We ran transition-state theory on r2SCAN+rVV10 (no better than guessing on published processes) on the initial uptake of HfCl4 with no inhibitor on bare NiSi(010), in the setting Pnma, whose b is the shortest axis versus amorphous SiO2 with 4.1 OH per nm² (precursor at 10 Pa) (remark: this method missed its lab check on sticking probabilities; first steps on ideal surfaces, not a film's selectivity; one patch of a glass that a learned potential made; the limits are for a further step that takes 1 s or no time; the slab has a lower form; this approach missed its lab check on selectivity; uptake on NiSi(010) may be too high) and found that its lower bound of log10 of the NiSi(010)-to-SiO$_2$ uptake-rate ratio at 350 °C is -3.8 and its upper limit of log10 of the uptake rate on NiSi(010) over that on SiO$_2$ at 350 °C is 0.0.